Simulation summary

non-crystalline Al$_2$O$_3$ with an areal fluorine density of 7.2 atoms nm⁻², reaction RuCp2 → Ru(C5H5)* + C5H5* (RuCp2 = bis(cyclopentadienyl)ruthenium), lateral cell area 1.11 nm², under 10 Pa of gas; transition-state theory on ωB97M-V//r2SCAN+rVV10 (remark: r2SCAN+rVV10 missed its lab check on sticking probabilities; a lower path may exist; a structure isn't fully relaxed; one patch of a glass that a learned potential made; the product can fall back, so it assumes a further step that takes 1 s; the slab has a lower form); log10 of net reaction events per site per second at 150 °C, disregarding competing reactions: -34.3; log10 of net reaction events per site per second at 250 °C, disregarding competing reactions: -30.2; log10 of net reaction events per site per second at 350 °C, disregarding competing reactions: -27.4; log10 of net reaction events per site per second at 450 °C, disregarding competing reactions: -25.3
clean ruthenium (0001) surface, reaction Ru(acac)2(CO)2 → Ru(acac)2(CO)* + CO* (Ru(acac)2(CO)2 = bis(acetylacetonato)dicarbonylruthenium) at a full inhibitor layer of acetic acid (bound by AcOH → C2H3O2* + ½ H2; 7.6 per nm²), less one molecule per cell,, lateral cell area 1.57 nm², under 10 Pa of gas; transition-state theory on rev-vdW-DF2//r2SCAN+rVV10 (remark: not checked against measurements; a higher saddle may lie on the way; from a constrained structure, not a true saddle; the inhibitors move aside, over an unknown barrier; the top may be a constrained point on the way into the layer; with estimated vibrations); k$_B$ T² d ln k/dT for the reaction from the adsorbed state at 250 °C: 2.31 eV; log10 of the rate constant from the adsorbed state in s⁻¹ at 250 °C: -10.9; common logarithm of the rate coefficient for the reverse process (per second) at 250 °C: 7.0; log₁₀ of the forward reaction rate per surface site (s⁻¹) at 250 °C, back reaction ignored: -19.3
clean copper (111) surface, reaction [C2H3O2]* + Hf(OiPr)4 → OiPr* + [C2H3O2]Hf(OiPr)3* (Hf(OiPr)4 = tetraisopropoxohafnium) at a full inhibitor layer of acetic acid (bound by AcOH → C2H3O2* + ½ H2; 6.7 per nm²), in-plane cell area 1.48 nm²; r2SCAN+rVV10; partial charge of the reacting Cu atom at the transition state from Bader analysis: 0.33 e; partial charge of the reacting Hf atom at the transition state from Bader analysis: 2.66 e
Si0.5Ge0.5(100), with OH on each dimer's Si and H on its Ge, on alternate sides of the row, reaction Ge-H* + Ru(tmm)(CO)3 → Ge-Ru(CO)3(tmm·H)* (Ru(tmm)(CO)3 = tricarbonyl(trimethylenemethane)ruthenium) at a full inhibitor layer of (dimethylamino)trimethylsilane (bound by SiMe3(NMe2) + H* → SiC3H9* + C2H7N; 3.3 per nm²), less one molecule per cell,, 1.22 nm² cell; r2SCAN+rVV10 (remark: not checked against measurements; from a constrained structure, not a true saddle; one random arrangement of the alloy); E$_{TS}$ relative to the separated reactants: 0.73 eV; transition-state energy relative to the adsorbed state: 1.30 eV; ΔE‡ shift of the TS level by the inhibitor (inhibited − uninhibited, best site on each): -0.31 eV
clean TiN (100) facet, reaction Co(CO)3(NO) → O* + C3CoNO3* at a full inhibitor layer of butanethiol (bound by BuSH → C4H9S* + ½ H2; 5.6 per nm²), in-plane cell area 1.78 nm²; optB88-vdW//r2SCAN+rVV10 (remark: not checked against measurements; a higher saddle may lie on the way; an unconfirmed saddle; its electronic state is in doubt; the inhibitors move aside, over an unknown barrier; the reference layer relaxed to a lower form); transition-state energy relative to the adsorbed state: 2.65 eV
bare W(110), reaction MoCp2H2 → MoH(C5H5)2* + H* (MoCp2H2 = bis(cyclopentadienyl)dihydridomolybdenum) at a full inhibitor layer of aniline (bound by aniline → C6H6N* + ½ H2; 2.7 per nm²), 1.48 nm² cell; r2SCAN+rVV10 (remark: not checked against measurements; a spectator ligand has slipped on or left its metal; other bonds change too; the inhibitors move aside, over an unknown barrier); reaction energy before product desorption, relative to the separated reactants: 0.15 eV
amorphous TiO$_2$ (4.1 OH per nm²) that has undergone O-H* + MoOCl$_4$ → O-MoOCl$_3$* + HCl, reaction MoOCl3* + H2 → MoHOCl2* + HCl, lateral cell area 1.46 nm², under 10 Pa of gas; transition-state theory on ωB97M-V//r2SCAN+rVV10 (remark: not checked against measurements; an unconfirmed saddle; one patch of a glass that a learned potential made; with estimated vibrations); k$_B$ T² d ln k/dT for the reaction from the adsorbed state at 250 °C: 0.90 eV; log10 of the rate constant from the adsorbed state in s⁻¹ at 250 °C: 2.7; common logarithm of the rate coefficient for the reverse process (per second) at 250 °C: 8.9; decadic logarithm of the reaction probability per incident molecule at 250 °C: -9.9
bare cubic TaN(100), distorted, bis(ethylbenzene)molybdenum adsorbed, 1.54 nm² cell; r2SCAN+rVV10 (remark: not checked against measurements; a structure isn't fully relaxed; the adsorbed molecule has a nearly broken bond; the ideal slab's distortion is peculiar to this cell); molecular ΔE$_{ads}$ (negative for binding): -1.65 eV
clean (010) surface of orthorhombic NiSi (Pnma, b < a and b < c), tetrakis(dimethylamido)hafnium adsorbed on a full inhibitor layer of butanethiol (bound by BuSH → C4H9S* + H*; 4.4 per nm²), less one molecule per cell,, in-plane cell area 1.13 nm²; rev-vdW-DF2//r2SCAN+rVV10 (remark: not checked against measurements; crowded by its periodic images; the reference layer relaxed to a lower form; the slab has a lower form); molecular ΔE$_{ads}$ (negative for binding): -0.57 eV
amorphous SiO2 with 4.1 OH per nm², trihydrido(trimethylamine)aluminium adsorbed, 1.45 nm² cell, gas at 10 Pa; transition-state theory on optB88-vdW//r2SCAN+rVV10 (remark: not checked against measurements; one patch of a glass that a learned potential made; the slab has a lower form); log₁₀ of the equilibrium fractional surface coverage of the undissociated molecule at 250 °C, reactions excluded: -0.6
clean NiAl (110) facet, full inhibitor layer of butanethiol (bound by BuSH → C4H9S* + ½ H2), lateral cell area 0.92 nm², 6.5 molecules per square nanometre; RPBE//r2SCAN+rVV10 (remark: r2SCAN+rVV10 missed its lab check on layers' densities and losses); mean ΔE$_{rxn}$ per molecule: 0.35 eV
a-Si$_3$N$_4$ slab terminated by NH$_2$ (4.3 nm⁻²) and NH (4.3 nm⁻²), reaction N-H* + Hf(NMe2)4 → N-Hf(NMe2)3* + HNMe2 (Hf(NMe2)4 = tetrakis(dimethylamido)hafnium) at a full inhibitor layer of pinacolborane (bound by HBpin + H* → BC6H12O2* + H2; 1.7 per nm²), less one molecule per cell,, in-plane cell area 1.16 nm²; optB88-vdW//r2SCAN+rVV10 (remark: not checked against measurements; crowded by its periodic images; its edge-sharing tetrahedra may be unusually reactive; one patch of a glass that a learned potential made; the slab has a lower form); transition-state energy relative to the adsorbed state: 0.23 eV
amorphous WO3 with 4.1 OH per nm² (a model of tungsten's native oxide), carrying the product of Mo(C6H6)2 → Mo(C6H6)* + C6H6, reaction Mo(C6H6)* + H2 → MoH(C6H6·H)*, in-plane cell area 1.46 nm²; rev-vdW-DF2//r2SCAN+rVV10 (remark: not checked against measurements; a higher saddle may lie on the way; a lower path may exist; one patch of a glass that a learned potential made; the precursor's own reaction is doubtful; the reference surface relaxed to a lower form; the saddle may be that of another motion; the surface rearranged as it relaxed); E$_{TS}$ relative to the separated reactants: 0.96 eV
clean molybdenum (110) surface, reaction C4H10N* + H2 → BuNH2 + H* at a full inhibitor layer of butylamine (bound by BuNH2 → C4H10N* + ½ H2; 5.9 per nm²), in-plane cell area 1.54 nm²; RPBE//r2SCAN+rVV10 (remark: r2SCAN+rVV10 missed its lab check on layers' densities and losses; a barrierless path may exist; a higher saddle may lie on the way); E$_{TS}$ relative to the separated reactants: 0.51 eV; highest barrier measured from an on-path minimum: 1.43 eV
clean tungsten-terminated WC(0001), reaction Hf(NEtMe)4 → Hf(NEtMe)3* + NEtMe* (Hf(NEtMe)4 = tetrakis(ethylmethylamido)hafnium), in-plane cell area 0.88 nm²; RPBE//r2SCAN+rVV10 (remark: not checked against measurements); reaction energy before product desorption, relative to the separated reactants: 1.14 eV
amorphous HfO2 with 6.7 OH per nm², reaction O-[C6H12BO2]* + HfCl4 → O-HfCl3* + [C6H12BO2]Cl at a full inhibitor layer of pinacolborane (bound by HBpin + H* → BC6H12O2* + H2; 3.3 per nm²), less one molecule per cell,, 1.19 nm² cell, gas at 10 Pa; transition-state theory on HSE06-D3(BJ)//r2SCAN+rVV10 (remark: not checked against measurements; one patch of a glass that a learned potential made; with estimated vibrations); log10 of the rate constant from the adsorbed state in s⁻¹ at 250 °C: 1.3
Cu2O(100) with 5.6 bridging OH per nm² (a model of copper's native oxide), carrying the product of O-H* + Ru(EtCp)(NC4H4) → O-Ru(EtCp)* + pyrrole, reaction Ru(EtCp)* + H2 → RuH* + EtCpH, in-plane cell area 1.43 nm²; rev-vdW-DF2//r2SCAN+rVV10 (remark: not checked against measurements; a spin crossing wasn't calculated; the precursor's own reaction is doubtful); transition-state energy relative to the adsorbed state: 1.01 eV; E$_{TS}$ relative to the separated reactants: 0.92 eV; highest barrier measured from an on-path minimum: 0.99 eV
amorphous MoO$_3$ with 4.1 × 10¹⁴ OH/cm² (model of Mo native oxide), reaction O-H* + Hf(NMe2)4 → O-Hf(NMe2)3* + HNMe2 (Hf(NMe2)4 = tetrakis(dimethylamido)hafnium) at a full inhibitor layer of bis(dimethylamino)dimethylsilane (bound by SiMe2(NMe2)2 + H* → SiC4H12N* + C2H7N; 2.0 per nm²), less one molecule per cell,, in-plane cell area 1.46 nm²; optB88-vdW//r2SCAN+rVV10 (remark: not checked against measurements; its electronic state is in doubt; one patch of a glass that a learned potential made); reaction energy before product desorption, relative to the separated reactants: -3.26 eV; reaction energy to the fully separated products, referenced to the separated reactants: -2.12 eV
Si(110) covered by a monolayer of hydrogen (one atom bound to each uppermost Si), reaction Si-H* + Ge2H6 → Si-GeH2(GeH3)* + H2, in-plane cell area 1.25 nm²; r2SCAN+rVV10 (remark: not checked against measurements); reaction energy before product desorption, relative to the separated reactants: -0.33 eV; reaction energy to the fully separated products, referenced to the separated reactants: -0.29 eV; E$_{des}$ of the gaseous product: 0.04 eV
clean platinum (111) surface, reaction C5H14NSi* → CH2* + C4H12NSi* at a full inhibitor layer of (dimethylamino)trimethylsilane (bound by SiMe3(NMe2) → SiC5H14N* + ½ H2; 1.8 per nm²), in-plane cell area 1.67 nm²; transition-state theory on r2SCAN+rVV10 (remark: this method missed its lab check on layers' densities and losses; faster ways of decomposing weren't searched; the product can fall back, so it assumes a further step that takes 1 s; the products may lie far above their lowest places; with estimated vibrations); log10 of net reaction events per site per second at 150 °C, disregarding competing reactions: 0.7; log10 of net reaction events per site per second at 250 °C, disregarding competing reactions: 0.5; log10 of net reaction events per site per second at 350 °C, disregarding competing reactions: 0.3; log10 of net reaction events per site per second at 450 °C, disregarding competing reactions: 0.2
w-CoO(0001) with a bridging OH density of 5.7 × 10¹⁴ cm⁻² (Co native oxide model), reaction Ru(tmm)(CO)3 → Ru(tmm)(CO)2* + CO (Ru(tmm)(CO)3 = tricarbonyl(trimethylenemethane)ruthenium) at a full inhibitor layer of butanethiol (bound by BuSH + OH* → C4H9S* + H2O; 5.7 per nm²), less one molecule per cell,, lateral cell area 1.40 nm², under 10 Pa of gas; transition-state theory on rev-vdW-DF2//r2SCAN+rVV10 (remark: not checked against measurements; a higher saddle may lie on the way; other bonds change too; this method nearly closes the oxide's gap; with estimated vibrations); log10 of net reaction events per site per second at 150 °C, disregarding competing reactions: -38.3; log10 of net reaction events per site per second at 250 °C, disregarding competing reactions: -31.1; log10 of net reaction events per site per second at 350 °C, disregarding competing reactions: -26.2
Ge(100)-(2×1):H with one H per dimer atom, reaction Ge-H* + MoOCl4 → Ge-(MoOCl4·H)*, in-plane cell area 1.28 nm²; HSE06-D3(BJ)//r2SCAN+rVV10 (remark: not checked against measurements); reaction energy before product desorption, relative to the separated reactants: -0.46 eV
bare (001) face of TiSi$_2$ in the C54 structure (Strukturbericht notation), MoO2Cl2 adsorbed on a full inhibitor layer of butylphosphonic acid (bound by BuPO3H2 → PC4H10O3* + H*; 3.8 per nm²), less one molecule per cell,, in-plane cell area 1.57 nm²; rev-vdW-DF2//r2SCAN+rVV10 (remark: not checked against measurements; includes a rearrangement of the surface; the slab has a lower form); molecular ΔE$_{ads}$ (negative for binding): -1.33 eV
hydroxylated hexagonal La2O3(0001), with 10.0 OH per nm², reaction MoCl5 → MoCl4* + Cl* at a full inhibitor layer of aniline (bound by aniline + OH* → C6H6N* + H2O; 3.3 per nm²), less one molecule per cell,, 1.20 nm² cell, gas at 10 Pa; transition-state theory on r2SCAN+rVV10 (remark: not checked against measurements; a surface atom is drawn up, over an unknown barrier; from a constrained structure, not a true saddle; other bonds change too; the slab has a lower form; the surface has many forms, and lower ones may exist; with estimated vibrations); decadic logarithm of the reaction probability per incident molecule at 400 °C: 0.0
hydroxylated monoclinic ZrO2(-111), with 4.5 bridging OH per nm², carrying the product of Ru(chd)(CO)3 → Ru(chd)(CO)2* + CO, reaction Ru(chd)(CO)2* + H2 → Ru(chd)(CO)2(H2) (which leaves the surface), in-plane cell area 1.33 nm²; optB88-vdW//r2SCAN+rVV10 (remark: not checked against measurements); transition-state energy relative to the adsorbed state: 0.75 eV; E$_{TS}$ relative to the separated reactants: 0.61 eV; reaction energy before product desorption, relative to the separated reactants: 0.24 eV; reaction energy to the fully separated products, referenced to the separated reactants: 0.99 eV; E$_{des}$ of the gaseous product: 0.75 eV